zinc-blende GeSi in F-43m, Pt on Ge's site
functional: r2SCAN with HSE06 band edges
remark: a charge may not be stable
lowest value of q among the stable charge states: -2 e

hydroxylated bixbyite In2O3(111), with 3.4 bridging OH per nm², Hf atom (in C9H24HfN3; bonded to 3 N, and to 2 O of the surface) of the adsorbed product of the step O-H* + Hf(NEtMe)4 → O-Hf(NEtMe)3* + HNEtMe, coverage 0.56 per nm²
functional: HSE06 ΔSCF on r2SCAN+rVV10 geometries
remark: its lab check passed, but had no case like this; its calibration, in a metal, may not carry over; the product may have lower forms; less sure for a transition metal in a compound
Hf 4f7/2 binding energy (referenced to the vacuum level of the adsorbate-free surface, calibrated to one measured line): 19.31 eV

gas-phase reaction SnI2 → SnI + I
functional: CCSD(T)//PBE0-D3(BJ)
remark: spin-orbit coupling is treated only roughly
BDE at 298 K: 250.0 kJ/mol

silicon (Si) in Fd-3m, cleavage through a sheet of Bi on Si sites in the (111) plane, 1.95 Bi per nm² or 1 per 4 primitive cells of the plane, neutral cell, cut between atomic planes 2.36 Å apart, with Bi on the relaxed surface after cleaving
functional: r2SCAN
remark: may depend on the slab's thickness
vacuum work function (of the face with Bi): 4.59 eV

zinc blende aluminum arsenide, H substituting for As (H_{As})
functional: HSE06
most positive thermodynamically stable charge state: 2 e

Mo(110), with half a layer of O in threefold hollows (2×1), surface Mo atom (bonded to O and 10 Mo, and to Cl of the adsorbate; 1.1 Å below the adsorbate-free surface's top heavy atom) beside reacted AlMe2Cl (split into CH3AlCl (on Mo and O) and CH3 (on Mo)), coverage 0.89 per nm²
functional: r2SCAN on r2SCAN+rVV10 geometries
remark: other products may be lower
atoms-in-molecules (AIM) charge on Mo in the ground state: 0.30 e
Mo Bader charge (core-hole state, incl. hole charge): -0.13 e

a 6-atom Mo cluster on bare α-Al2O3(0001), lowest flat-lying form
functional: r2SCAN+rVV10
remark: the flat form isn't level
closest Mo···Mo contact within the cluster: 2.16 Å
shortest bond length to surface O: 2.14 Å
qB(cluster): 0.44 e
sum of the Hirshfeld spin moments of the cluster atoms: 0.0 Bohr magnetons
adhesion energy of the cluster to the support, without cluster relaxation energy (positive = attractive): 9.36 eV

Cl on N's site in a stack of amorphous HfO2 between TiN(001) electrodes with 5.2 more O per nm², in the electrode's outer plane at interface 1, at a site bonded to 1 Hf + 5 Ti, 8.6×10¹³ per cm²
functional: HSE06
remark: one site in one model; includes another atom's leaving its site; not checked against measurements
ΔEf at the gate-electrode Fermi level, Cl₂ and N₂ molecules as references: 0.84 eV

SiHF₃ on Si-terminated tetragonal MoSi₂(112)
functional: optB88-vdW//rev-vdW-DF2
remark: the same calculation in rev-vdW-DF2 missed its lab check on binding energies
harmonic free energy of adsorption at 10 Pa and 200 °C: 0.80 eV
harmonic free energy of adsorption at 10 Pa and 300 °C: 1.01 eV
harmonic free energy of adsorption at 10 Pa and 400 °C: 1.22 eV

one Ti atom on free-standing pristine monolayer 1H-MoS2, at the transition state for passing through
functional: r2SCAN+rVV10
vertical distance from the sheet midplane: 0.00 Å
Bader charge of Ti: 1.45 e
local magnetic moment on the Ti atom from Hirshfeld partitioning: 0.00 Bohr magnetons
total spin magnetic moment: 0 Bohr magnetons
d_min(Ti–S): 2.28 Å
d_min(Ti–Mo): 2.47 Å

atomic Br adsorbed on Si/Ti-terminated C54-TiSi2(131) (axes a < b < c)
functional: detailed balance with unit sticking on rev-vdW-DF2
remark: this method missed its lab check on binding energies
base-10 logarithm of the desorption rate constant in s⁻¹ at 200 °C: -25.9
base-10 logarithm of the desorption rate constant in s⁻¹ at 300 °C: -19.0
base-10 logarithm of the desorption rate constant in s⁻¹ at 400 °C: -14.1

(2,4-dimethylpentadienyl)(ethylcyclopentadienyl)ruthenium adsorbed on dried amorphous SiO2, with strained, exposed Si and 1.4 free OH per nm², coverage 0.69 per nm², intact
functional: r2SCAN+rVV10
remark: one small patch, and a learned potential made the glass; the surface is metastable, as it has a lower form
q_ads (Bader, net): 0.14 e
adsorbate-induced shift of the vacuum level: -1.97 eV

atomic C on O-precovered Ir(111) (3.9 O/nm²), 1.03 nm² cell
functional: RPBE//rev-vdW-DF2
remark: the same calculation in rev-vdW-DF2 missed its lab check on clean surfaces
formation energy w.r.t. CH₄(g) + H₂(g): 2.10 eV
E_ads − E_ads(clean surface), positive if weaker: 0.36 eV

CH₃C(C)CCH₂ adsorbed on Ru/Si-terminated CsCl-type RuSi(110)
functional: RPBE//rev-vdW-DF2
remark: the same calculation in rev-vdW-DF2 missed its lab check
formation energy w.r.t. CH₄(g) + H₂(g): 7.09 eV

amorphous Si₃N₄ slab with coverages of 4.3 NH₂ nm⁻² and 4.3 NH nm⁻², holding the Mo(cht)(CO)₂ fragment left when Mo(cht)(CO)₃ loses CO, reaction Mo(cht)(CO)2* + H2 → Mo(cht)(CO)(H2)* + CO, 1.16 nm² cell, gas at 10 Pa
functional: transition-state theory on r2SCAN+rVV10
remark: not checked against measurements; its edge-sharing tetrahedra may be unusually reactive; one patch of a glass that a learned potential made; the slab has a lower form; with estimated vibrations
log10 of the site-normalised net rate (s⁻¹) at 150 °C, parallel reactions not considered: -20.2
log10 of the site-normalised net rate (s⁻¹) at 250 °C, parallel reactions not considered: -15.7
log10 of the site-normalised net rate (s⁻¹) at 350 °C, parallel reactions not considered: -12.6
log10 of the site-normalised net rate (s⁻¹) at 450 °C, parallel reactions not considered: -10.3

F-doped silicon oxide (SiOF) with 7 at.% F (amorphous Si₃₆F₈O₆₈ model), one Ne atom, at one cell's lowest site, centred 3.12 Å from the nearest atom of the undisturbed glass, closest contact Ne to F 3.14 Å
functional: PBE0-D3(BJ) on r2SCAN+rVV10 geometries
remark: not checked against measurements; the glass is a bond-switching model
incorporation energy relative to the isolated gas species (negative if bound): -0.08 eV